First-principles data

Within r2SCAN, Ag7Zn2Sn2 in Cm is found to have a mean atoms-in-molecules (AIM) charge on Ag of -0.12 e, a mean atoms-in-molecules (AIM) charge on Zn of 0.25 e and a mean atoms-in-molecules (AIM) charge on Sn of 0.18 e.
BaHg(SeO3)2 in R-3 was studied in r2SCAN, where its mean atoms-in-molecules (AIM) charge on Ba equals 1.73 e, its mean atoms-in-molecules (AIM) charge on Hg equals 1.12 e, its mean atoms-in-molecules (AIM) charge on Se equals 1.98 e and its mean atoms-in-molecules (AIM) charge on O equals -1.14 e.
Sr3AcSb2N in Immm was studied in r2SCAN+rVV10, where its mean atoms-in-molecules (AIM) charge on Sr equals 1.41 e, its mean atoms-in-molecules (AIM) charge on Ac equals 1.73 e, its mean atoms-in-molecules (AIM) charge on Sb equals -2.00 e and its mean atoms-in-molecules (AIM) charge on N equals -1.97 e.
Within r2SCAN, EuAgAs in P6_3/mmc is found to have a mean atoms-in-molecules (AIM) charge on Eu of 1.38 e, a mean atoms-in-molecules (AIM) charge on Ag of -0.25 e and a mean atoms-in-molecules (AIM) charge on As of -1.12 e.
Within r2SCAN, Sr2ScRh4As3 in P-4m2 is found to have a mean atoms-in-molecules (AIM) charge on Sr of 1.36 e, a mean atoms-in-molecules (AIM) charge on Sc of 1.49 e, a mean atoms-in-molecules (AIM) charge on Rh of -0.67 e and a mean atoms-in-molecules (AIM) charge on As of -0.51 e.
Y2NiCu3Ge4 in P-4m2 was studied in r2SCAN, where its mean atoms-in-molecules (AIM) charge on Y equals 1.74 e, its mean atoms-in-molecules (AIM) charge on Ni equals -0.40 e, its mean atoms-in-molecules (AIM) charge on Cu equals -0.37 e and its mean atoms-in-molecules (AIM) charge on Ge equals -0.49 e.
Cs3CoCl7 in P2_1/c was studied in r2SCAN+U+rVV10, where its mean atoms-in-molecules (AIM) charge on Cs equals 0.87 e, its mean atoms-in-molecules (AIM) charge on Co equals 1.31 e and its mean atoms-in-molecules (AIM) charge on Cl equals -0.56 e.
Within r2SCAN, ScAlIrO6 in P-31c is found to have a mean atoms-in-molecules (AIM) charge on Sc of 2.19 e, a mean atoms-in-molecules (AIM) charge on Al of 2.59 e, a mean atoms-in-molecules (AIM) charge on Ir of 2.28 e and a mean atoms-in-molecules (AIM) charge on O of -1.18 e.
Within r2SCAN, HfNi4Ag in F-43m is found to have a mean atoms-in-molecules (AIM) charge on Hf of 1.75 e, a mean atoms-in-molecules (AIM) charge on Ni of -0.36 e and a mean atoms-in-molecules (AIM) charge on Ag of -0.29 e.
Within r2SCAN, CaLaIn in P63/mmc is found to have a mean atoms-in-molecules (AIM) charge on Ca of 1.20 e, a mean atoms-in-molecules (AIM) charge on La of 1.07 e and a mean atoms-in-molecules (AIM) charge on In of -2.27 e.
Sr2AuZn2 in Amm2 was studied in r2SCAN, where its mean atoms-in-molecules (AIM) charge on Sr equals 1.32 e, its mean atoms-in-molecules (AIM) charge on Au equals -1.32 e and its mean atoms-in-molecules (AIM) charge on Zn equals -0.66 e.
Ag7Se2S2 in Cm was studied in r2SCAN, where its mean atoms-in-molecules (AIM) charge on Ag equals 0.34 e, its mean atoms-in-molecules (AIM) charge on Se equals -0.50 e and its mean atoms-in-molecules (AIM) charge on S equals -0.70 e.
Within r2SCAN, La2PdAu in Amm2 is found to have a mean atoms-in-molecules (AIM) charge on La of 1.44 e, a mean atoms-in-molecules (AIM) charge on Pd of -1.37 e and a mean atoms-in-molecules (AIM) charge on Au of -1.51 e.
Within r2SCAN, La3Rh6Sb2 in Im-3m is found to have a mean atoms-in-molecules (AIM) charge on La of 1.28 e, a mean atoms-in-molecules (AIM) charge on Rh of -0.55 e and a mean atoms-in-molecules (AIM) charge on Sb of -0.24 e.
Within r2SCAN, Cu5GeP in P4/mmm is found to have a mean atoms-in-molecules (AIM) charge on Cu of 0.17 e, a mean atoms-in-molecules (AIM) charge on Ge of -0.20 e and a mean atoms-in-molecules (AIM) charge on P of -0.66 e.
Within r2SCAN+rVV10, C2H6BiN9OS in P-1 is found to have a mean atoms-in-molecules (AIM) charge on Bi of 1.98 e, a mean atoms-in-molecules (AIM) charge on C of -0.19 e, a mean atoms-in-molecules (AIM) charge on O of -1.31 e, a mean atoms-in-molecules (AIM) charge on N of -0.23 e, a mean atoms-in-molecules (AIM) charge on H of 0.09 e and a mean atoms-in-molecules (AIM) charge on S of 1.25 e.
Within r2SCAN, BaCo2P2 in P3_221 is found to have a mean atoms-in-molecules (AIM) charge on Ba of 1.24 e, a mean atoms-in-molecules (AIM) charge on Co of 0.10 e and a mean atoms-in-molecules (AIM) charge on P of -0.73 e.
Ag6ZnGa in P-1 was studied in r2SCAN, where its mean atoms-in-molecules (AIM) charge on Ag equals -0.11 e, its mean atoms-in-molecules (AIM) charge on Zn equals 0.33 e and its mean atoms-in-molecules (AIM) charge on Ga equals 0.31 e.
Within r2SCAN+rVV10, BaAg2BiS4 in I-42m is found to have a mean atoms-in-molecules (AIM) charge on Ag of 0.45 e, a mean atoms-in-molecules (AIM) charge on Ba of 1.50 e, a mean atoms-in-molecules (AIM) charge on Bi of 1.28 e and a mean atoms-in-molecules (AIM) charge on S of -0.92 e.
BaAgCuBr5 in C2/c was studied in r2SCAN+U+rVV10, where its mean atoms-in-molecules (AIM) charge on Ag equals 0.61 e, its mean atoms-in-molecules (AIM) charge on Ba equals 1.60 e, its mean atoms-in-molecules (AIM) charge on Cu equals 0.63 e and its mean atoms-in-molecules (AIM) charge on Br equals -0.57 e.
BaPdZnSb2 in P4/nmm was studied in r2SCAN+rVV10, where its mean atoms-in-molecules (AIM) charge on Ba equals 1.29 e, its mean atoms-in-molecules (AIM) charge on Pd equals -0.67 e, its mean atoms-in-molecules (AIM) charge on Zn equals 0.16 e and its mean atoms-in-molecules (AIM) charge on Sb equals -0.39 e.
FeNi2Pd9 in P4/mmm was studied in r2SCAN, where its mean atoms-in-molecules (AIM) charge on Fe equals 0.86 e, its mean atoms-in-molecules (AIM) charge on Ni equals 0.35 e and its mean atoms-in-molecules (AIM) charge on Pd equals -0.17 e.
SrPt2In2 in P2_1/m was studied in r2SCAN, where its mean atoms-in-molecules (AIM) charge on Sr equals 1.46 e, its mean atoms-in-molecules (AIM) charge on Pt equals -1.25 e and its mean atoms-in-molecules (AIM) charge on In equals 0.52 e.
Mg8Pd2Au in C2/m was studied in r2SCAN, where its mean atoms-in-molecules (AIM) charge on Mg equals 1.44 e, its mean atoms-in-molecules (AIM) charge on Pd equals -3.93 e and its mean atoms-in-molecules (AIM) charge on Au equals -3.68 e.
Within r2SCAN, Cu3Ag in R-3m is found to have a mean atoms-in-molecules (AIM) charge on Cu of 0.02 e and a mean atoms-in-molecules (AIM) charge on Ag of -0.07 e.
Ba2Pd2Au in C2/m was studied in r2SCAN, where its mean atoms-in-molecules (AIM) charge on Ba equals 1.26 e, its mean atoms-in-molecules (AIM) charge on Pd equals -0.85 e and its mean atoms-in-molecules (AIM) charge on Au equals -0.82 e.
Within r2SCAN+U+rVV10, TiGe2F8 in C2/m is found to have a mean atoms-in-molecules (AIM) charge on Ti of 2.59 e, a mean atoms-in-molecules (AIM) charge on Ge of 1.59 e and a mean atoms-in-molecules (AIM) charge on F of -0.72 e.
Within r2SCAN, Zr2Pt3Si4 in Cmce is found to have a mean atoms-in-molecules (AIM) charge on Zr of 1.52 e, a mean atoms-in-molecules (AIM) charge on Pt of -1.68 e and a mean atoms-in-molecules (AIM) charge on Si of 0.50 e.
Within r2SCAN, Cs4OsO6 in R-3c is found to have a mean atoms-in-molecules (AIM) charge on Cs of 0.87 e, a mean atoms-in-molecules (AIM) charge on Os of 2.91 e and a mean atoms-in-molecules (AIM) charge on O of -1.07 e.
Cs2CuCl2F4 in I4/mmm was studied in r2SCAN, where its mean atoms-in-molecules (AIM) charge on Cs equals 0.91 e, its mean atoms-in-molecules (AIM) charge on Cu equals 1.35 e, its mean atoms-in-molecules (AIM) charge on Cl equals -0.08 e and its mean atoms-in-molecules (AIM) charge on F equals -0.75 e.
Li3TeSe3Cl in R3m was studied in r2SCAN+rVV10, where its mean atoms-in-molecules (AIM) charge on Li equals 0.89 e, its mean atoms-in-molecules (AIM) charge on Te equals 0.81 e, its mean atoms-in-molecules (AIM) charge on Se equals -0.86 e and its mean atoms-in-molecules (AIM) charge on Cl equals -0.89 e.
Within r2SCAN+rVV10, C10H20CaN2O8S2 in P-1 is found to have a mean atoms-in-molecules (AIM) charge on Ca of 1.69 e, a mean atoms-in-molecules (AIM) charge on C of 0.34 e, a mean atoms-in-molecules (AIM) charge on O of -1.40 e, a mean atoms-in-molecules (AIM) charge on N of -1.32 e, a mean atoms-in-molecules (AIM) charge on H of 0.10 e and a mean atoms-in-molecules (AIM) charge on S of 3.37 e.